DFT results

Within r²SCAN, ZrFe6Ge4Si2 (P6/mmm) (remark: doubtful: this method may have relaxed the cell to another structure than the given one) is found to have a ΔE_f of -0.21 eV per atom.
Within AM05, La4SnSe3 (I4/mmm) is found to have an electronic DOS in a window of about ±0.2 eV centered on the Fermi energy of 0.450 states/eV per atom.
Within r²SCAN+rVV10, Na₂MnF₆ (P3̄1m, trigonal) (magnetic ordering: ferromagnetic) is found to have a ΔE_f of -2.93 eV per atom.
Within r²SCAN, In₈Al₂P₈BiSb (Pm, monoclinic) is found to have a V/N of 26.6 Å^3/atom.
Within HSE, MgHg₃S₄ (R3m, rhombohedral) (ε_biax = +2.4% in the (0001) plane, all other strains zero) is found to have a calculated lowest direct bandgap of 0.854 eV, a strain energy of 11.85 meV atom⁻¹ and an average in-plane stress (tensile positive) of 3.012 GPa.
Within MS1, RbFeF₆ (R3̄, rhombohedral) is found to have a net spin moment of 0.38 μB/atom.
CuCNSe (P6₃mc, hexagonal) was studied in HSE06+BSE, where its R(589 nm) equals 17.40 % and its RI at 589 nm equals 2.431.
Ba₂Se₃ (P1̄, triclinic) was studied in HSE, where its ΔE_f equals -1.79 eV per atom.
PbCd₂ZnSe₄ (Pm, monoclinic) (Pm ordered phase, 62% dissimilar pairs) was studied in r²SCAN, where its V/N equals 28.5 Å^3/atom.
Within optB88-vdW, W₄Te₇S (Pm, monoclinic) (ε_biax = +1.5% in the (001) plane, all other strains zero) is found to have an electronic DOS in a window of about ±0.4 eV centered on the Fermi energy of 0.290 states/eV per atom.
wurtzite germanium carbide (under biaxial strain of -0.75% in the (0001) plane) was studied in GW (G0W0@PBE), where its calculated lowest direct bandgap equals 4.168 eV.
Within MS-B86bl, TaCoNi2 (I4/mmm) (remark: doubtful: it includes the strain energy of another functional's geometry) is found to have a ΔE_f of -0.26 eV per atom.